{"compound": "strontium manganese copper arsenide (SrMnCu2As2)", "space_group": "P4/nmm, no. 129", "method": "r2SCAN", "ρ_calc [g/cm3]": 6.06, "cohesive energy of the solid [eV/atom]": 3.59, "DOS at EF [per eV per atom]": 0.01}
{"compound": "Rb2NiP2", "space_group": "Cmcm", "method": "r2SCAN", "volume per atom [Å^3/atom]": 28}
{"compound": "uranium cobalt boride (UCo3B2)", "space_group": "P6/mmm, no. 191", "method": "PBE", "E_f [eV/atom]": -0.4}
{"compound": "zirconium cobalt boride (ZrCo2B2)", "space_group": "I4/mmm, no. 139", "method": "r2SCAN", "volume per atom [Å^3/atom]": 10}
{"compound": "cesium sodium titanium oxide (CsNaTiO3)", "space_group": "Cmcm, no. 63", "method": "HSE06", "volume per atom [Å^3/atom]": 16}
{"compound": "LiRhBe4", "space_group": "F-43m", "method": "PBE", "E_f [eV/atom]": -0.3}
{"compound": "LiCl·6H2O", "space_group": "C2, no. 5", "method": "r2SCAN+D3", "E_f [eV/atom]": -1.1}
{"compound": "K4CrSe2Cl3", "space_group": "R-3m", "system": "compare: mixture", "method": "LDA against the same mixture", "E(compound) − E(competing-phase mixture) in DFT-LDA [meV/atom]": 40}